1. tetragonal Cs$_3$BrI$_2$ (P4/mmm, tetragonal), (1 1 0) face, t$_{film}$ = 9.4 Å: HSE06@PBE calculated bandgap energy 4.5 eV
2. cubic AuW$_3$ (Fm$\bar{3}$m, cubic): AM05 calculated bandgap energy 0.0 eV
3. orthorhombic VHf$_2$CN$_2$ (Imm2, orthorhombic): r2SCAN+rVV10 (remark: not the ground state; doubtful) calculated bandgap energy 0.0 eV
4. CsCl-type CdSr, (1 1 0) face, t$_{film}$ = 11.2 Å: r²SCAN calculated bandgap energy 0.0 eV
5. BaSrZn2O2S2 (Amm2), (010) surface, 5.8 Å film: HSEsol calculated bandgap energy 3.2 eV
6. trigonal Si$_5$C (P3m1, trigonal), (11$\bar{2}$0) face, t$_{film}$ = 5.4 Å: GGA-PBE calculated bandgap energy 0.0 eV
7. monoclinic Al$_6$P$_2$As$_3$Sb (Cm, monoclinic), (0 1 0) face, t$_{film}$ = 6.1 Å: GGA-PBE calculated bandgap energy 0.8 eV
8. monoclinic SnGe$_2$Te$_3$ (Cm, monoclinic), (0 1 0) face, t$_{film}$ = 4.3 Å: TPSS calculated bandgap energy 0.7 eV
9. tetragonal ZrHfGe$_2$O$_8$ (P422, tetragonal): DFT-LDA calculated bandgap energy 3.5 eV
10. TaWMo2S8 (Cm), sheet, 2 layers: r2SCAN+D3(BJ) calculated bandgap energy 0.0 eV
11. monoclinic ordered Hf$_{0.5}$Ti$_{0.5}$O$_2$ (P2$_1$, monoclinic), (0 0 1) face, t$_{film}$ = 15.1 Å: DFT-LDA calculated bandgap energy 2.5 eV [experimental value: Hf0.5Ti0.5O2 (orthorhombic, Pbcn): optical gap = 3.42 eV (film, annealed, indirect allowed transition, XPS Hf:Ti 0.38:0.62, optical absorption)]
12. ordered Mo$_{0.5}$W$_{0.5}$S$_2$, free-standing 2D crystal: GGA-PBEsol calculated bandgap energy 1.8 eV